Computed values

## corundum (Al2O3), Ir at an interstitial site (Ir(i)), charge +2, spin 1/2, about Ci symmetry, nucleus: Ir with 6 O at 2.03 to 2.22 Å and 2 Al at 2.29 Å, part of the defect and with the most spin
PBEsol on HSE06 geometries results
remark: transition-metal guests' couplings missed their lab check; much of the isotropic part may be the PAW potential's error; the PAW potential made test molecules' isotropic parts too large; the orbital term is left out, and may be large; the isotropic part lacks core polarization
isotropic ¹⁹³Ir hyperfine coupling a: 70.3 MHz